- coherent rutile TiO<sub>2</sub>/GeO<sub>2</sub> multilayer with periodic (100) stacking, 1 and 3 cation planes in turn, stress-free, space group P2/m, the ideal rutile cell's axes, single domain at 0 K and fixed strain: r2SCAN+rVV10 with PBEsol's Born charges and ε∞ (remark: this method missed its lab check; undoped rutile TiO2 comes out much too soft) ε<sub>r</sub> (E ⊥ layers, between ±1 MV/cm) 18.7, change in cross-plane polarization from 0 to 1 MV/cm 1.56 μC/cm2, stored energy density ∫E dP from 0 to 1 MV/cm normal to the layers 0.79 J/cm³
- amorphous SiO<sub>2</sub> surface with 4.1 OH groups per nm², band of the O-H stretch of hydrogen-bonded OH bonded to Si (the highest in wavenumber of 3 such; one mode per cell) at the reacting site after the step O-H* + SiMe2(NMe2)2 → O-SiMe(NMe2)2* + CH4, 1.5 nm² cell: r2SCAN+rVV10 (remark: not checked against measurements; one small patch, and a learned potential made the glass; the product may have lower forms) surface-normal component of the infrared intensity per cell 17 km/mol